Computed values

Formula & Symmetry & Case & Functional & Ionization energy [eV] \\
\hline
ordered Sn$_{0.25}$Ge$_{0.75}$Te & Pmn2$_{1}$, no. 31 & (1 0 0)-oriented surface, top layer SnGeTe$_{2}$, then Ge$_{2}$Te$_{2}$, from the bulk band edges & r2SCAN+rVV10 & 4.27 \\